Relaxed structures from a DFT study of N on O's site next to Sc on Zr's site in ZrO2 (P21/c)

They can include metastable forms and reference structures, such as a clean host or a free molecule. Learned potentials proposed many of the starting structures, and made any amorphous part.

A periodic cell (NO95ScZr47, charge +2), relaxed in HSE06:
144
Lattice="-4.2653 -10.3944 -5.2491 4.2653 -10.3944 5.2491 -11.1837 5.1972 5.2491" pbc="T T T"
Zr -3.358 -10.17 -3.728
O -4.954 -9.075 -2.738
O -4.558 -11.704 -2.503
O -4.471 -6.526 -2.484
O -7.704 -9.604 -1.98
O -2.552 -14.695 -1.831
O -2.622 -9.504 -1.823
O -2.58 -4.179 -1.728
Zr -6.058 -5.439 -1.523
Zr -5.973 -10.56 -1.438
Zr -3.793 -13.232 -1.087
Zr -8.942 -8.063 -1.141
Zr -3.781 -7.996 -1.09
O -7.206 -12.099 -0.881
O -2.111 -17.274 -0.751
O -2.112 -12.092 -0.789
O -12.384 -6.9 -0.795
O -7.252 -6.94 -0.809
O -2.091 -6.895 -0.793
O -0.209 -19.492 -0.108
O -5.38 -14.326 -0.117
O -0.219 -14.318 -0.111
O -10.518 -9.143 -0.139
O -5.361 -9.143 -0.101
O -0.236 -9.116 -0.112
O -5.236 -3.95 -0.081
O -0.188 -3.952 -0.127
O -10.544 -3.945 -0.112
O -4.91 -11.656 0.142
O -10.046 -6.492 0.108
O -4.957 -6.483 0.141
O -8.16 -8.773 0.7
O -3.041 -13.908 0.781
O -3.064 -8.644 0.825
O -13.341 -3.486 0.805
O -8.183 -3.55 0.758
O -3.097 -2.808 1.007
N -2.728 -1.415 0.988
Zr -1.345 -17.977 1.1
Zr -6.487 -12.778 1.092
Zr -1.351 -12.772 1.08
Zr -11.631 -7.584 1.099
Zr -6.53 -7.591 1.097
Zr -1.334 -7.573 1.096
Zr -11.641 -2.364 1.117
Zr -6.536 -2.386 1.093
Sc -0.996 -2.516 1.153
Zr -4.362 0.234 1.428
Zr -4.247 -15.384 1.531
Zr 0.898 -15.366 1.542
Zr -9.401 -10.189 1.519
Zr -4.255 -10.168 1.548
Zr 0.906 -10.176 1.538
Zr -9.416 -4.994 1.517
Zr 0.954 -5.02 1.537
Zr -4.327 -5.058 1.614
O -2.504 -5.943 1.737
O -7.694 -11.302 1.829
O -2.556 -11.281 1.822
O -12.856 -6.104 1.838
O -7.706 -0.915 1.836
O -2.552 -16.524 1.86
O -7.718 -6.146 1.869
O -5.812 -14.257 2.5
O -0.681 -14.259 2.517
O -10.962 -9.073 2.498
O -0.661 -9.085 2.499
O -5.828 -9.027 2.514
O -10.974 -3.865 2.509
O -5.848 -3.856 2.515
O -5.827 1.335 2.479
O -0.58 -3.917 2.558
O -5.362 -16.939 2.737
O -10.494 -11.743 2.744
O -5.376 -11.719 2.746
O -0.243 -11.739 2.74
O -0.233 -6.559 2.734
O -10.522 -6.535 2.744
O -5.349 -6.487 2.738
O -10.515 -1.328 2.748
O -5.35 -1.325 2.708
O 1.726 -9.404 3.339
O -8.628 -14.681 3.404
O -3.478 -14.71 3.413
O -3.523 -9.503 3.429
O -8.611 -9.448 3.375
O -8.632 -4.278 3.375
O -3.502 -4.316 3.404
O -8.625 0.896 3.4
Zr -6.921 -15.817 3.725
Zr -12.061 -10.621 3.74
Zr -6.934 -10.604 3.721
Zr -1.837 -10.608 3.702
Zr -12.084 -5.415 3.725
Zr -6.967 -5.396 3.746
Zr -1.765 -5.395 3.717
Zr -12.064 -0.211 3.739
Zr -6.94 -0.234 3.721
Zr -4.713 -13.224 4.141
Zr 0.371 -13.165 4.108
Zr 0.474 -8.017 4.135
Zr -9.847 -2.828 4.147
Zr -4.678 -2.798 4.13
Zr -9.811 2.386 4.131
Zr -9.81 -13.198 4.16
Zr -9.842 -8.015 4.158
Zr -4.706 -8.006 4.173
O -3.03 -12.124 4.433
O -2.982 -6.897 4.419
O -8.144 -12.06 4.489
O -8.189 -6.825 4.549
O -8.146 -1.694 4.478
O 1.857 -11.692 4.835
O -6.272 -9.128 5.139
O -1.128 -9.104 5.111
O -6.249 -3.933 5.132
O -0.807 -11.627 5.308
O -10.937 3.956 5.309
O -5.805 -11.666 5.375
O -10.952 -11.642 5.393
O -10.965 -6.455 5.373
O -5.817 -6.465 5.366
O -0.649 -6.458 5.363
O -10.939 -1.279 5.372
O -5.799 -1.279 5.354
O 1.255 -8.8 5.989
O -9.07 -8.727 6.033
O -3.933 -8.685 6.031
O -9.028 -3.587 5.984
O -3.924 -3.476 6.013
O -9.081 1.703 6.039
Zr -2.234 -7.552 6.328
Zr -7.363 -2.4 6.335
Zr -7.387 -7.578 6.374
Zr -5.141 -10.174 6.769
Zr -5.114 -4.973 6.762
O -8.593 -11.27 7.128
O -3.42 -6.078 7.069
O -8.571 -0.952 7.113
O -8.681 -6.257 7.307
O -6.697 -9.055 7.76
O -6.711 -3.889 7.765
O -6.242 -6.512 7.975
Zr -7.757 -5.341 8.97

A periodic cell (NO95ScZr47, charge +1, net moment 1 μB), relaxed in HSE06:
144
Lattice="-4.2653 -10.3944 -5.2491 4.2653 -10.3944 5.2491 -11.1837 5.1972 5.2491" pbc="T T T"
Zr -3.394 -10.201 -3.736
O -4.966 -9.075 -2.747
O -4.584 -11.723 -2.501
O -4.479 -6.531 -2.499
O -7.715 -9.59 -1.965
O -2.55 -4.168 -1.854
O -2.561 -14.68 -1.841
O -2.629 -9.5 -1.845
Zr -6.072 -5.433 -1.534
Zr -5.977 -10.554 -1.446
Zr -3.807 -13.225 -1.104
Zr -8.943 -8.049 -1.125
Zr -3.785 -7.993 -1.1
O -7.21 -12.089 -0.883
O -2.099 -17.274 -0.777
O -2.12 -12.084 -0.778
O -12.397 -6.89 -0.787
O -7.25 -6.932 -0.807
O -2.113 -6.863 -0.772
O -0.226 -19.5 -0.108
O -5.378 -14.315 -0.118
O -0.219 -14.314 -0.114
O -10.516 -9.137 -0.126
O -5.36 -9.127 -0.111
O -0.232 -9.133 -0.117
O -0.196 -3.955 -0.133
O -10.549 -3.941 -0.115
O -5.396 -3.929 -0.135
O -4.914 -11.644 0.142
O -10.055 -6.485 0.113
O -4.936 -6.459 0.128
O -8.156 -8.753 0.714
O -3.046 -13.898 0.779
O -3.038 -8.693 0.783
O -13.352 -3.508 0.795
O -8.21 -3.523 0.773
O -3.04 -3.518 0.757
N -2.544 -0.936 0.97
Zr -1.35 -17.96 1.099
Zr -6.485 -12.773 1.089
Zr -1.346 -12.779 1.1
Zr -11.64 -7.58 1.099
Zr -6.499 -7.567 1.107
Zr -1.33 -7.584 1.107
Sc -1.195 -2.564 1.121
Zr -11.651 -2.376 1.114
Zr -6.536 -2.388 1.107
Zr -4.374 0.271 1.437
Zr -4.258 -15.369 1.524
Zr 0.907 -15.354 1.53
Zr -9.394 -10.179 1.515
Zr -4.24 -10.166 1.545
Zr -9.417 -4.987 1.525
Zr -4.225 -4.97 1.529
Zr 0.933 -5.003 1.53
Zr 0.901 -10.195 1.556
O -2.549 -16.487 1.838
O -7.693 -11.301 1.826
O -2.552 -11.3 1.844
O -12.878 -6.118 1.843
O -7.707 -0.906 1.848
O -7.726 -6.136 1.856
O -2.541 -6.111 1.851
O -0.674 -14.272 2.519
O -5.829 -14.248 2.498
O -10.959 -9.066 2.499
O -5.82 -9.051 2.5
O -0.655 -9.087 2.505
O -10.981 -3.867 2.509
O -5.816 -3.855 2.498
O -0.611 -3.925 2.541
O -5.853 1.362 2.511
O -5.362 -16.922 2.743
O -10.497 -11.741 2.739
O -5.372 -11.72 2.75
O -0.206 -6.553 2.742
O -10.534 -6.528 2.748
O -5.352 -1.314 2.721
O -0.229 -11.749 2.772
O -5.379 -6.523 2.754
O -10.522 -1.334 2.753
O -8.637 -14.676 3.402
O -3.502 -14.7 3.41
O -3.494 -9.484 3.413
O -8.609 -9.448 3.369
O 1.711 -9.439 3.384
O -8.625 -4.275 3.376
O -3.479 -4.295 3.405
O -8.637 0.894 3.412
Zr -6.928 -15.811 3.729
Zr -12.062 -10.613 3.728
Zr -6.932 -10.603 3.719
Zr -1.815 -10.629 3.716
Zr -12.101 -5.417 3.728
Zr -6.935 -5.406 3.726
Zr -1.773 -5.416 3.721
Zr -12.071 -0.213 3.728
Zr -6.945 -0.225 3.73
Zr -4.715 -13.215 4.147
Zr 0.475 -8.004 4.139
Zr -4.678 -2.802 4.126
Zr -9.83 2.389 4.146
Zr 0.381 -13.25 4.187
Zr -9.819 -13.195 4.166
Zr -9.838 -8.01 4.153
Zr -4.702 -8.001 4.154
Zr -9.848 -2.837 4.152
O -8.148 -12.065 4.483
O -3.032 -12.097 4.459
O -3.003 -6.881 4.47
O -8.184 -6.819 4.537
O -8.149 -1.699 4.48
O 1.882 -11.701 4.908
O -6.268 -9.122 5.125
O -1.143 -9.114 5.116
O -6.249 -3.93 5.126
O -10.973 3.926 5.306
O -5.817 -11.661 5.378
O -0.752 -11.657 5.36
O -10.952 -11.643 5.378
O -10.965 -6.465 5.386
O -5.817 -6.459 5.373
O -0.664 -6.451 5.362
O -10.947 -1.284 5.376
O -5.804 -1.272 5.357
O -9.049 -8.738 5.992
O -3.938 -8.688 6.04
O 1.184 -8.663 6.029
O -9.04 -3.583 6.009
O -3.923 -3.474 6.012
O -9.07 1.692 6.03
Zr -2.247 -7.546 6.342
Zr -7.371 -2.39 6.335
Zr -7.38 -7.578 6.361
Zr -5.139 -10.17 6.773
Zr -5.116 -4.967 6.759
O -8.6 -11.298 7.12
O -3.428 -6.074 7.084
O -8.571 -0.934 7.101
O -8.671 -6.261 7.305
O -6.695 -9.053 7.751
O -6.718 -3.888 7.765
O -6.234 -6.511 7.972
Zr -7.742 -5.346 8.961

A periodic cell (NO95ScZr47, charge -2), relaxed in HSE06:
144
Lattice="-4.2653 -10.3944 -5.2491 4.2653 -10.3944 5.2491 -11.1837 5.1972 5.2491" pbc="T T T"
Zr -3.36 -10.184 -3.716
O -4.937 -9.056 -2.747
O -4.488 -11.728 -2.5
O -4.474 -6.532 -2.502
O -2.608 -14.693 -1.832
O -7.767 -9.52 -1.843
O -2.611 -9.497 -1.828
O -2.614 -4.306 -1.824
Zr -6.094 -10.593 -1.532
Zr -6.062 -5.436 -1.516
Zr -3.815 -13.207 -1.095
Zr -3.814 -8.016 -1.095
Sc -8.979 -7.957 -1.048
O -2.094 -17.297 -0.8
O -7.247 -12.116 -0.789
O -2.11 -12.092 -0.781
O -12.471 -6.878 -0.796
O -7.207 -6.904 -0.791
O -2.096 -6.906 -0.793
O -0.23 -19.525 -0.124
O -5.38 -14.336 -0.122
O -0.236 -14.325 -0.117
O -10.561 -9.172 -0.093
O -5.365 -9.136 -0.12
O -0.223 -9.128 -0.123
O -10.549 -3.859 -0.136
O -5.384 -3.939 -0.117
O -0.257 -3.934 -0.122
O -4.924 -11.663 0.134
O -4.89 -6.464 0.129
N -10.095 -6.433 0.105
O -3.054 -13.883 0.79
O -8.177 -8.716 0.811
O -3.039 -8.695 0.792
O -13.357 -3.484 0.801
O -8.195 -3.501 0.773
O -3.058 -3.493 0.796
Zr -1.34 -17.969 1.097
Zr -6.489 -12.775 1.106
Zr -1.352 -12.774 1.104
Zr -6.518 -7.576 1.081
Zr -1.333 -7.574 1.092
Zr -11.583 -7.547 1.054
Zr -11.633 -2.382 1.096
Zr -6.504 -2.379 1.103
Zr -1.348 -2.377 1.104
Zr -4.262 -15.391 1.53
Zr 0.895 -15.371 1.532
Zr -9.398 -10.153 1.507
Zr -4.254 -10.172 1.527
Zr 0.897 -10.173 1.523
Zr -9.433 -5.015 1.476
Zr -4.258 -4.985 1.529
Zr 0.909 -4.963 1.517
Zr -4.259 0.246 1.562
O -2.527 -16.474 1.819
O -7.693 -11.304 1.842
O -2.544 -11.288 1.842
O -12.855 -6.094 1.85
O -7.678 -6.084 1.841
O -2.537 -6.092 1.829
O -7.704 -0.906 1.835
O -2.549 -0.9 1.826
O -5.811 -14.251 2.502
O -0.665 -14.246 2.504
O -10.958 -9.057 2.519
O -5.814 -9.062 2.506
O -0.67 -9.059 2.499
O -10.983 -3.867 2.499
O -5.821 -3.864 2.508
O -0.672 -3.862 2.505
O -5.869 1.31 2.479
O -5.356 -16.918 2.677
O -10.516 -11.737 2.747
O -5.359 -11.723 2.75
O -0.213 -6.537 2.737
O -10.515 -1.341 2.743
O -0.217 -11.723 2.755
O -10.517 -6.527 2.78
O -5.356 -6.529 2.752
O -5.366 -1.344 2.752
O -8.647 -14.693 3.424
O -3.485 -14.692 3.405
O -8.639 -9.498 3.423
O -3.486 -9.492 3.415
O 1.655 -9.504 3.415
O -8.64 -4.304 3.44
O -3.49 -4.308 3.415
O -8.65 0.888 3.412
Zr -12.076 -10.609 3.716
Zr -6.936 -10.611 3.723
Zr -1.781 -10.611 3.734
Zr -12.084 -5.42 3.718
Zr -6.944 -5.415 3.722
Zr -1.781 -5.423 3.72
Zr -12.084 -0.221 3.721
Zr -6.909 -0.193 3.732
Zr -6.882 -15.852 3.758
Zr -9.833 -13.224 4.147
Zr -4.692 -13.216 4.148
Zr -9.849 -8.019 4.149
Zr 0.459 -8.012 4.148
Zr -9.825 -2.825 4.141
Zr 0.446 -13.212 4.159
Zr -4.694 -8.01 4.151
Zr -4.697 -2.824 4.155
Zr -9.844 2.372 4.159
O -8.144 -12.082 4.467
O -2.986 -12.088 4.46
O 2.156 -12.101 4.455
O -8.138 -6.905 4.463
O -2.985 -6.897 4.459
O -8.127 -1.699 4.464
O -6.272 -9.119 5.126
O -1.107 -9.123 5.121
O -6.261 -3.936 5.133
O -0.645 -6.464 5.343
O -10.959 -11.65 5.373
O -0.664 -11.658 5.378
O -5.805 -11.637 5.368
O -10.964 -6.462 5.383
O -5.809 -6.463 5.376
O -10.952 -1.258 5.366
O -5.787 -1.284 5.374
O -10.975 3.935 5.375
O -9.09 -8.689 6.047
O -3.939 -8.696 6.033
O 1.22 -8.684 6.032
O -3.925 -3.51 6.04
O -9.101 1.69 6.022
O -9.087 -3.486 6.051
Zr -7.376 -7.576 6.348
Zr -7.368 -2.377 6.347
Zr -2.214 -7.579 6.364
Zr -5.129 -10.171 6.775
Zr -5.119 -4.986 6.797
O -8.58 -11.283 7.085
O -8.587 -6.093 7.08
O -3.45 -6.128 7.096
O -8.574 -0.894 7.084
O -6.714 -9.067 7.748
O -6.714 -3.869 7.753
O -6.27 -6.537 7.995
Zr -7.821 -5.418 8.974

A periodic cell (NO95ScZr47, charge +2), relaxed in DD-r2SCAN (20.6% exact exchange):
144
Lattice="-4.2734 -10.3983 -5.2344 4.2734 -10.3983 5.2344 -11.1317 5.1992 5.2344" pbc="T T T"
Zr -3.362 -10.178 -3.72
O -4.957 -9.076 -2.73
O -4.544 -11.706 -2.507
O -4.46 -6.529 -2.485
O -7.7 -9.617 -1.962
O -2.57 -14.722 -1.808
O -2.639 -9.53 -1.798
O -2.588 -4.19 -1.711
Zr -6.044 -5.433 -1.522
Zr -5.962 -10.561 -1.439
Zr -3.788 -13.23 -1.088
Zr -8.921 -8.056 -1.138
Zr -3.777 -7.992 -1.09
O -7.174 -12.12 -0.898
O -2.092 -17.301 -0.769
O -2.089 -12.12 -0.81
O -7.214 -6.961 -0.829
O -12.334 -6.924 -0.815
O -2.072 -6.918 -0.811
O -0.213 -19.503 -0.106
O -5.371 -14.333 -0.113
O -0.226 -14.324 -0.107
O -10.495 -9.147 -0.135
O -5.351 -9.145 -0.1
O -0.243 -9.12 -0.107
O -0.193 -3.954 -0.126
O -10.523 -3.946 -0.108
O -5.234 -3.944 -0.083
O -4.887 -11.657 0.131
O -10.008 -6.491 0.099
O -4.93 -6.474 0.13
O -8.147 -8.752 0.712
O -3.047 -13.887 0.797
O -3.07 -8.618 0.844
O -13.316 -3.463 0.82
O -8.175 -3.524 0.772
O -3.103 -2.821 1.026
N -2.726 -1.426 1.011
Zr -1.334 -17.988 1.094
Zr -6.462 -12.786 1.087
Zr -1.342 -12.78 1.076
Zr -11.592 -7.59 1.093
Zr -6.499 -7.593 1.09
Zr -1.325 -7.578 1.092
Sc -0.99 -2.518 1.148
Zr -11.601 -2.369 1.111
Zr -6.511 -2.39 1.086
Zr -4.349 0.231 1.427
Zr -4.231 -15.394 1.524
Zr 0.902 -15.375 1.534
Zr -9.368 -10.195 1.511
Zr -4.237 -10.175 1.539
Zr 0.908 -10.184 1.532
Zr -9.385 -4.998 1.51
Zr 0.954 -5.024 1.529
Zr -4.295 -5.049 1.597
O -2.469 -5.917 1.708
O -2.521 -16.508 1.832
O -7.647 -11.283 1.802
O -2.522 -11.256 1.791
O -12.793 -6.081 1.811
O -7.672 -6.126 1.841
O -7.659 -0.888 1.805
O -5.793 -14.259 2.496
O -0.674 -14.261 2.513
O -10.928 -9.073 2.494
O -0.656 -9.084 2.496
O -5.807 -9.026 2.508
O -10.94 -3.863 2.506
O -5.822 -3.853 2.506
O -5.808 1.338 2.477
O -0.575 -3.912 2.553
O -5.328 -16.946 2.721
O -10.445 -11.749 2.729
O -5.341 -11.723 2.728
O -0.225 -11.742 2.728
O -0.213 -6.56 2.719
O -10.473 -6.538 2.729
O -5.313 -6.489 2.72
O -10.466 -1.329 2.731
O -5.32 -1.326 2.695
O 1.721 -9.427 3.343
O -8.605 -14.707 3.411
O -3.473 -14.739 3.421
O -8.586 -9.468 3.378
O -3.52 -9.533 3.439
O -8.607 -4.297 3.377
O -3.493 -4.34 3.415
O -8.604 0.875 3.408
Zr -6.885 -15.816 3.712
Zr -12.011 -10.62 3.727
Zr -6.897 -10.6 3.708
Zr -1.817 -10.604 3.69
Zr -12.034 -5.41 3.714
Zr -6.926 -5.392 3.729
Zr -1.742 -5.391 3.705
Zr -12.012 -0.205 3.727
Zr -6.905 -0.227 3.709
Zr -9.767 -13.197 4.146
Zr -4.685 -13.222 4.126
Zr 0.384 -13.162 4.097
Zr -9.799 -8.012 4.144
Zr 0.487 -8.015 4.122
Zr -9.803 -2.824 4.132
Zr -4.648 -2.792 4.114
Zr -9.767 2.393 4.116
Zr -4.676 -8 4.154
O -2.981 -12.155 4.392
O -2.936 -6.924 4.381
O -8.089 -1.715 4.443
O -8.087 -12.083 4.456
O -8.135 -6.841 4.519
O 1.882 -11.711 4.842
O -6.24 -9.131 5.125
O -1.112 -9.108 5.1
O -6.216 -3.934 5.117
O -0.778 -11.626 5.288
O -5.772 -6.463 5.342
O -0.618 -6.459 5.34
O -10.879 -1.276 5.349
O -5.755 -1.275 5.331
O -10.879 3.957 5.29
O -5.759 -11.667 5.351
O -10.892 -11.645 5.369
O -10.905 -6.455 5.352
O 1.268 -8.794 5.983
O -9.032 -8.715 6.025
O -3.916 -8.66 6.031
O -8.989 -3.574 5.98
O -3.905 -3.453 6.013
O -9.049 1.729 6.04
Zr -2.202 -7.559 6.308
Zr -7.315 -2.405 6.315
Zr -7.338 -7.585 6.352
Zr -5.1 -10.18 6.746
Zr -5.073 -4.977 6.739
O -3.364 -6.053 7.025
O -8.526 -11.254 7.091
O -8.503 -0.93 7.071
O -8.624 -6.257 7.283
O -6.654 -9.055 7.74
O -6.668 -3.888 7.744
O -6.186 -6.515 7.946
Zr -7.701 -5.342 8.947

A periodic cell (NO95ScZr47, charge +1, net moment 1 μB), relaxed in DD-r2SCAN (20.6% exact exchange):
144
Lattice="-4.2734 -10.3983 -5.2344 4.2734 -10.3983 5.2344 -11.1317 5.1992 5.2344" pbc="T T T"
Zr -3.398 -10.211 -3.724
O -4.969 -9.079 -2.735
O -4.57 -11.729 -2.499
O -4.467 -6.536 -2.495
O -7.711 -9.607 -1.946
O -2.577 -14.709 -1.814
O -2.645 -9.526 -1.818
O -2.556 -4.182 -1.832
Zr -6.057 -5.428 -1.527
Zr -5.965 -10.558 -1.443
Zr -3.801 -13.225 -1.1
Zr -8.922 -8.046 -1.121
Zr -3.78 -7.993 -1.095
O -7.179 -12.114 -0.895
O -2.08 -17.302 -0.789
O -2.099 -12.112 -0.793
O -7.212 -6.957 -0.824
O -12.347 -6.917 -0.803
O -2.094 -6.886 -0.785
O -0.232 -19.512 -0.102
O -5.37 -14.324 -0.11
O -0.226 -14.323 -0.107
O -10.493 -9.144 -0.118
O -5.351 -9.134 -0.104
O -0.238 -9.14 -0.108
O -0.203 -3.958 -0.125
O -10.526 -3.946 -0.107
O -5.382 -3.931 -0.126
O -4.891 -11.649 0.135
O -10.017 -6.487 0.108
O -4.913 -6.459 0.123
O -8.143 -8.738 0.728
O -3.05 -13.88 0.799
O -3.043 -8.674 0.803
O -13.326 -3.49 0.812
O -8.199 -3.502 0.791
O -3.038 -3.496 0.78
N -2.52 -0.921 0.968
Zr -1.341 -17.973 1.098
Zr -6.46 -12.784 1.088
Zr -1.336 -12.79 1.1
Zr -11.599 -7.59 1.098
Zr -6.472 -7.576 1.104
Zr -1.321 -7.592 1.106
Sc -1.187 -2.566 1.124
Zr -11.612 -2.383 1.113
Zr -6.511 -2.395 1.106
Zr -4.36 0.267 1.439
Zr -4.24 -15.381 1.522
Zr 0.909 -15.365 1.527
Zr -9.362 -10.188 1.512
Zr -4.223 -10.176 1.541
Zr -9.385 -4.995 1.521
Zr -4.207 -4.977 1.527
Zr 0.934 -5.01 1.527
Zr 0.902 -10.205 1.554
O -2.517 -16.471 1.816
O -7.647 -11.285 1.804
O -2.518 -11.28 1.82
O -12.815 -6.099 1.82
O -7.68 -6.119 1.832
O -2.509 -6.091 1.829
O -7.659 -0.882 1.823
O -5.809 -14.252 2.499
O -0.666 -14.276 2.52
O -10.924 -9.069 2.499
O -5.799 -9.053 2.499
O -0.651 -9.089 2.506
O -10.947 -3.868 2.51
O -5.795 -3.855 2.497
O -0.606 -3.924 2.541
O -5.833 1.363 2.512
O -5.328 -16.932 2.731
O -10.449 -11.748 2.729
O -5.338 -11.728 2.737
O -0.186 -6.558 2.73
O -10.485 -6.533 2.736
O -5.344 -6.528 2.742
O -10.472 -1.337 2.74
O -5.319 -1.317 2.712
O -0.211 -11.755 2.764
O -8.613 -14.705 3.412
O -3.494 -14.73 3.423
O -8.584 -9.47 3.376
O -3.489 -9.513 3.426
O 1.708 -9.457 3.39
O -8.601 -4.298 3.383
O -3.474 -4.322 3.419
O -8.616 0.87 3.424
Zr -6.892 -15.813 3.72
Zr -12.012 -10.613 3.72
Zr -6.895 -10.603 3.709
Zr -1.794 -10.629 3.708
Zr -12.049 -5.416 3.72
Zr -6.898 -5.404 3.715
Zr -1.752 -5.414 3.713
Zr -12.018 -0.21 3.72
Zr -6.91 -0.221 3.723
Zr -4.686 -13.217 4.137
Zr -9.796 -8.01 4.143
Zr -4.673 -8 4.143
Zr 0.488 -8.003 4.13
Zr -9.804 -2.836 4.141
Zr -4.649 -2.799 4.116
Zr -9.787 2.393 4.136
Zr -9.777 -13.197 4.154
Zr 0.4 -13.246 4.182
O -2.986 -12.128 4.427
O -2.959 -6.91 4.438
O -8.092 -1.723 4.449
O -8.092 -12.091 4.454
O -8.129 -6.839 4.51
O 1.907 -11.713 4.89
O -6.236 -9.129 5.117
O -1.127 -9.12 5.109
O -6.216 -3.934 5.117
O -0.722 -11.658 5.344
O -0.632 -6.452 5.344
O -5.759 -1.272 5.339
O -10.915 3.926 5.292
O -5.771 -11.665 5.358
O -10.892 -11.648 5.359
O -10.905 -6.467 5.368
O -5.772 -6.461 5.354
O -10.887 -1.284 5.357
O -9.011 -8.728 5.989
O -3.921 -8.667 6.046
O 1.191 -8.651 6.031
O -9.001 -3.572 6.007
O -3.904 -3.454 6.016
O -9.036 1.714 6.034
Zr -7.331 -7.588 6.343
Zr -2.215 -7.554 6.327
Zr -7.323 -2.398 6.32
Zr -5.076 -4.974 6.741
Zr -5.099 -10.18 6.754
O -3.372 -6.053 7.045
O -8.532 -11.286 7.087
O -8.504 -0.915 7.064
O -8.613 -6.258 7.278
O -6.652 -9.055 7.736
O -6.673 -3.887 7.747
O -6.179 -6.516 7.947
Zr -7.688 -5.35 8.942

A periodic cell (NO95ScZr47, charge -2), relaxed in DD-r2SCAN (20.6% exact exchange):
144
Lattice="-4.2734 -10.3983 -5.2344 4.2734 -10.3983 5.2344 -11.1317 5.1992 5.2344" pbc="T T T"
Zr -3.366 -10.193 -3.706
O -4.94 -9.058 -2.734
O -4.477 -11.735 -2.5
O -4.463 -6.537 -2.502
O -2.623 -14.722 -1.808
O -7.769 -9.546 -1.817
O -2.627 -9.524 -1.804
O -2.63 -4.332 -1.799
Zr -6.079 -10.592 -1.527
Zr -6.049 -5.434 -1.513
Zr -3.809 -13.206 -1.093
Sc -8.956 -7.959 -1.051
Zr -3.808 -8.014 -1.093
O -2.073 -17.328 -0.819
O -7.211 -12.145 -0.809
O -2.089 -12.12 -0.798
O -12.421 -6.903 -0.816
O -7.172 -6.932 -0.811
O -2.075 -6.933 -0.812
O -0.236 -19.535 -0.118
O -5.371 -14.343 -0.117
O -0.242 -14.332 -0.111
O -10.535 -9.177 -0.09
O -5.356 -9.141 -0.114
O -0.23 -9.134 -0.117
O -10.524 -3.862 -0.132
O -5.375 -3.943 -0.111
O -0.264 -3.939 -0.115
O -4.902 -11.665 0.126
O -4.868 -6.464 0.121
N -10.059 -6.433 0.099
O -3.059 -13.864 0.807
O -8.166 -8.697 0.827
O -3.043 -8.675 0.809
O -13.331 -3.464 0.818
O -8.184 -3.479 0.791
O -3.063 -3.47 0.814
Zr -1.329 -17.981 1.093
Zr -6.464 -12.786 1.101
Zr -1.342 -12.784 1.102
Zr -11.544 -7.555 1.051
Zr -6.495 -7.585 1.076
Zr -1.323 -7.582 1.088
Zr -11.594 -2.388 1.093
Zr -6.478 -2.385 1.099
Zr -1.338 -2.383 1.101
Zr -4.243 -15.402 1.524
Zr 0.897 -15.382 1.526
Zr -9.366 -10.163 1.501
Zr -4.236 -10.181 1.522
Zr 0.9 -10.182 1.518
Zr -9.399 -5.022 1.472
Zr -4.24 -4.992 1.524
Zr 0.912 -4.97 1.512
Zr -4.242 0.241 1.556
O -2.494 -16.457 1.792
O -7.646 -11.286 1.815
O -2.511 -11.268 1.816
O -12.797 -6.077 1.826
O -7.631 -6.062 1.816
O -2.505 -6.07 1.802
O -7.656 -0.883 1.807
O -2.516 -0.874 1.799
O -5.791 -14.255 2.499
O -0.66 -14.25 2.503
O -10.923 -9.059 2.516
O -5.794 -9.064 2.504
O -0.665 -9.06 2.498
O -10.948 -3.867 2.497
O -5.801 -3.864 2.507
O -0.667 -3.861 2.503
O -5.847 1.314 2.479
O -5.322 -16.928 2.664
O -10.467 -11.743 2.732
O -5.325 -11.73 2.735
O -0.197 -11.73 2.741
O -5.322 -6.535 2.737
O -0.193 -6.541 2.722
O -10.466 -1.344 2.728
O -5.333 -1.346 2.737
O -10.469 -6.532 2.766
O -8.624 -14.721 3.432
O -3.478 -14.72 3.414
O -8.618 -9.526 3.433
O -3.479 -9.52 3.425
O 1.647 -9.532 3.425
O -3.483 -4.334 3.425
O -8.629 0.864 3.422
O -8.619 -4.331 3.452
Zr -6.845 -15.853 3.745
Zr -12.024 -10.608 3.705
Zr -6.9 -10.61 3.711
Zr -1.759 -10.61 3.723
Zr -12.033 -5.417 3.708
Zr -6.908 -5.413 3.711
Zr -1.759 -5.42 3.708
Zr -12.033 -0.217 3.71
Zr -6.874 -0.189 3.721
Zr -9.789 -13.224 4.135
Zr -4.663 -13.216 4.135
Zr 0.46 -13.212 4.146
Zr -9.805 -8.017 4.137
Zr -4.665 -8.008 4.138
Zr 0.474 -8.011 4.134
Zr -9.783 -2.821 4.128
Zr -4.668 -2.82 4.142
Zr -9.801 2.378 4.147
O -8.087 -12.109 4.435
O -2.941 -12.117 4.426
O 2.186 -12.13 4.421
O -8.079 -6.932 4.429
O -2.94 -6.924 4.424
O -8.07 -1.724 4.43
O -6.24 -9.125 5.117
O -1.09 -9.129 5.112
O -6.23 -3.94 5.125
O -5.759 -11.64 5.346
O -0.615 -6.464 5.321
O -10.891 -1.257 5.343
O -10.898 -11.653 5.351
O -0.632 -11.66 5.357
O -10.904 -6.463 5.362
O -5.763 -6.463 5.354
O -5.742 -1.282 5.352
O -10.915 3.938 5.353
O -3.92 -8.675 6.035
O 1.224 -8.664 6.034
O -3.907 -3.487 6.042
O -9.066 1.714 6.023
O -9.057 -8.668 6.05
O -9.055 -3.463 6.054
Zr -7.328 -7.584 6.33
Zr -2.18 -7.587 6.345
Zr -7.321 -2.383 6.329
Zr -5.089 -10.18 6.755
Zr -5.079 -4.993 6.777
O -8.511 -11.263 7.045
O -8.516 -6.071 7.039
O -8.504 -0.871 7.044
O -3.393 -6.104 7.052
O -6.671 -9.068 7.732
O -6.672 -3.868 7.737
O -6.213 -6.541 7.965
Zr -7.762 -5.415 8.948
